Calculated properties

DSH run on Zn2TiO4 (P4322) finished: calculated minimum vertical band gap = 5.367 eV [experiment: Zn2TiO4 (cubic inverse spinel, Fd-3m): optical gap = 3.44 eV (direct Tauc plot, phase assigned within multiphase powder, diffuse reflectance Tauc plot)]